ferric titanate (Cmc21) | revPBE | magnetization M: 0.00 Bohr magnetons per atom
MnLuC2 (Pnma) | PBE | magnetization M: 0.00 Bohr magnetons per atom
InAlO3 (P63/mmc), -2% biaxial strain in the (0001) plane | MACE-MPA-0 (machine-learned potential) | V/N: 11.0 Å3/atom
ordered InGa0.5Al0.5O3 (P-6m2) | r²SCAN | theoretical smallest direct gap: 2.824 eV
SnGe2Te3 (P1) | PBE | V/N: 30.0 Å3/atom
ordered PbHf0.5Ti0.5O3 (I4/m), -2.25% (001) biaxial strain, out-of-plane dimension fixed | PW91 | theoretical smallest direct gap: 2.299 eV
Ga2Al2Se3S (P3m1), at 6 GPa | PBE+D3(BJ) | V/N: 20.9 Å3/atom
rock-salt calcium sulfide (Fm-3m), (111)-plane biaxial strain: -1.2% | GW (G0W0 from PBE) | theoretical band gap Eg: 4.09 eV [experiment: unstrained CaS (Fm-3m): band gap 4.41 eV]